{"compound": "ordered Hf0.5Zr0.5N", "space_group": "P-6m2", "method": "DFT (PBE)", "lattice constant a [angstrom]": 3.171, "c-axis lattice parameter [angstrom]": 5.470, "ρ [g/cm3]": 10.38, "mean nearest-neighbour distance [angstrom]": 2.279, "minimum nearest-neighbour distance [angstrom]": 2.272}
{"compound": "ordered Si0.5Ge0.5", "space_group": "Pmma", "system": "neutral Si-site vacancy (V_Si), 32-atom cell, Si-rich", "method": "AM05", "remark": "doubtful: it includes the strain energy of another functional's geometry", "defect formation enthalpy ΔH_f [eV]": 3.14}
{"compound": "Fe3W", "space_group": "Fm-3m", "method": "SCAN", "remark": "doubtful: it includes the strain energy of another functional's geometry", "mixing enthalpy (reference states: W and Fe, both in space group Im-3m) [meV/atom]": 32.15}
{"compound": "AlBN2", "system": "film with its surfaces parallel to the (11-20) planes, about 7 Å thick (on the ordered crystal's own axes)", "method": "PBE0@PBE", "theoretical minimum direct energy gap [eV]": 4.404}
{"compound": "AgCu2Sn(100)", "space_group": "Pmn21", "system": "4.4 Å film", "method": "DFT (PBEsol)", "electron work function [eV]": 4.64}
{"compound": "LaI3", "space_group": "R-3", "method": "vdW-DF-cx", "mean atomic volume [A^3/atom]": 46.2}
{"compound": "Ta2MoReS8", "space_group": "Cm", "system": "2D form, 1 layer", "method": "PBE+D3(BJ)", "ΔH_f [eV/atom]": -0.93}
{"compound": "Al6P4SbAs(010)", "space_group": "Cm", "system": "11.9 Å film", "method": "DFT (PBEsol)", "conduction band minimum below the vacuum level [eV]": 4.54}
{"compound": "MgHgSeTe", "space_group": "Cm", "method": "DFT (PBE)", "bulk modulus B_0 [GPa]": 38}
{"compound": "fcc Al(111)", "system": "6.9 Å film", "method": "WC", "remark": "doubtful", "density of states N(E) averaged over approximately E_F ± 0.2 eV [states/eV per atom]": 0.349}
{"compound": "SnS2(110)", "space_group": "I-42d", "system": "13.6 Å film", "method": "r2SCAN meta-GGA", "theoretical band gap E_g [eV]": 1.92, "observed": "bulk SnS2 (P-3m1): band gap = 2.28 eV (single crystal, 300 K, indirect, XPS and IPES)"}
{"compound": "TiMoN2", "space_group": "P-3m1", "method": "SevenNet-0 (machine-learned potential)", "ΔH_f [eV/atom]": -1.04}
{"compound": "TaNbN", "space_group": "P3m1", "system": "(11-20) surface, 6.2 Å film", "method": "DFT (PBEsol)", "density of states N(E) averaged over approximately E_F ± 0.2 eV [states/eV per atom]": 0.777}
{"compound": "ordered InP0.5As0.5(11-20)", "space_group": "R3m", "system": "6.3 Å film", "method": "r2SCAN meta-GGA", "remark": "doubtful: it includes the strain energy of another functional's geometry", "E_surf [J/m^2]": 0.68}
{"compound": "β-HgS", "method": "PBEsol+D3(BJ)", "v_L (polycrystal) [km/s]": 3.285, "polycrystalline shear wave velocity [km/s]": 1.339, "Debye temperature Θ_D from the average sound velocity [K]": 155.1, "observed": "HgS (cinnabar, P3121): longitudinal speed of sound = 2.4 km/s, transverse speed of sound = 1.27 km/s; HgS (phase not stated): Debye temperature = 152 K (calorimetric, extrapolated to 0 K)"}
{"compound": "Sc2TaNbO8", "space_group": "P2", "method": "RPBE", "mean atomic volume [A^3/atom]": 12.2}
{"compound": "CaCd2C3N6", "space_group": "C2/m", "method": "rev-vdW-DF2", "theoretical width of the largest electronic gap close to E_F [eV]": 2.527, "theoretical HOMO-LUMO gap [eV]": 2.527}
{"compound": "TiSSe", "system": "2D form", "method": "HSE06 hybrid DFT", "theoretical band gap E_g [eV]": 1.28}
{"compound": "NaAlSi", "space_group": "P4/nmm", "system": "neutral H interstitial (H_i), under +0.75% of biaxial strain in the (001) plane, 24-atom cell", "method": "PBEsol+D3(BJ)", "density of states N(E) averaged over approximately E_F ± 0.4 eV [states/eV per atom]": 0.174}
{"compound": "ordered Cs0.75Rb0.25Br0.5I0.5", "space_group": "R-3m", "method": "DFT (PBEsol)", "reciprocal of the direction-averaged inverse hole effective mass [m_0]": 1.918}
{"compound": "CaGe2", "space_group": "P-3m1", "system": "Cd substituting for Ca, 1 in 9", "method": "DFT (PBE)", "remark": "doubtful", "ΔE_sub [eV]": 1.84}
{"compound": "Ti2MoWGe4Si4", "space_group": "C2", "method": "DFT (PBE)", "theoretical band gap E_g [eV]": 0.00}
{"compound": "ordered Zr0.25Ti0.75N", "space_group": "P4/mmm", "method": "DFT (PBEsol)", "lattice constant a [angstrom]": 3.055, "c-axis lattice parameter [angstrom]": 8.596, "ρ [g/cm3]": 6.020, "mean nearest-neighbour distance [angstrom]": 2.088, "minimum nearest-neighbour distance [angstrom]": 2.051}
{"compound": "PtAgCu3", "space_group": "R3m", "method": "EAM (force field)", "shear modulus (VRH average) [GPa]": 37.32, "Hill-averaged Young's modulus [GPa]": 102.9, "C11 [GPa]": 210.9, "C12 [GPa]": 119.4, "C13 [GPa]": 97.95, "C33 [GPa]": 219.2}
{"compound": "ordered Hf0.25Zr0.75Se0.5S1.5", "space_group": "C2", "method": "HSE06 hybrid DFT", "remark": "doubtful: it includes the strain energy of another functional's geometry", "formation energy referenced to the C222 phases of HfZr3S8 and HfZr3Se8 [meV/atom]": 13.68}
{"compound": "Mg5Al2", "space_group": "C2/m", "method": "PET-MAD-S 1.6 (machine-learned potential)", "bulk modulus B_0 [GPa]": 47}
{"compound": "B20 NiSi", "space_group": "P213", "system": "Ge substituting for Si, 12.5% Ge", "method": "DFT (PBEsol)", "lattice constant a [angstrom]": 4.495, "average nearest-neighbor distance at the 7-coordinate dopant site [angstrom]": 2.456, "ΔV_atom/V_atom [%]": 1.681}
{"compound": "ordered Sn0.25Ge0.25Si0.5O2", "space_group": "C2", "method": "DFT (PBE)", "theoretical band gap E_g [eV]": 3.41}
{"compound": "ceria (CeO2)", "space_group": "Fm-3m", "system": "N substituting for O, 1 in 16", "method": "DFT (PBEsol)", "net spin magnetisation per cell [μ_B]": 1, "max. atomic spin moment m_s [μ_B]": 0.401}
{"compound": "VMnC", "space_group": "I-4m2", "method": "DFT (PBEsol)", "density of states N(E) averaged over approximately E_F ± 0.2 eV [states/eV per atom]": 0.828}
{"compound": "LaYAl6", "space_group": "P-6m2", "method": "r2SCAN meta-GGA", "density of states N(E) averaged over approximately E_F ± 0.4 eV [states/eV per atom]": 0.293, "frequency of the highest optical mode at Γ in the computed cell [cm⁻¹]": 337.3}
{"compound": "Ge6Si", "space_group": "C2/m", "system": "neutral Ge-site vacancy (V_Ge) (site 1 of 6), 42-atom cell", "method": "DFT (PBE)", "remark": "doubtful", "net spin magnetisation per cell [μ_B]": 0.148, "max. atomic spin moment m_s [μ_B]": 0.018}